HSE12s predicts that PbMgSe$_{2}$ (No. 59) (+1.5% shear deformation between [010] and [100]) has a theoretical VBM–CBM gap of 1.53 eV. r2SCAN predicts that Nb$_{5}$Si$_{3}$ (No. 140) (under 4 GPa pressure) has an average DOS within approximately ±0.4 eV of the Fermi level of 0.387 states/eV per atom. SG4 gives In$_{3}$Ga$_{4}$Sb$_{4}$As$_{3}$ (No. 160) ((0001) in-plane biaxial strain of +1.2%) an energy relative to the unstrained structure of 2.509 meV atom⁻¹ and a direction-averaged in-plane stress σ$_{ip}$ (positive for tension) of 1.219 GPa. PBEsol gives Ag7Cu (Fm-3m) an average DOS within approximately ±0.2 eV of the Fermi level of 0.286 states/eV per atom, a Hill shear modulus of 41.48 GPa, a Hill Young's modulus E$_{H}$ of 111.8 GPa, a C$_{11}$ of 151.9 GPa, a C$_{12}$ of 107.4 GPa and a C$_{44}$ of 62.84 GPa.